[r²SCAN linear response, mean field] CaOs2O6 in P-31m, transition: Néel: mean-field Néel temperature by linear response = 788 K